1. hydrogen-terminated germanium (110) with one Ge-H bond per top-layer atom, etch step (*Ge)GeF3 → *GeF + GeF2(g) (GeF2 leaving; once the site has reacted with 2 HF), lateral cell size: 1.36 nm²: HSE06-D3(BJ)//r2SCAN+rVV10 (remark: r2SCAN+rVV10 missed its lab check on desorption; may include the relief of strain in an etched pit) ΔE_rxn (to separated products) 0.36 eV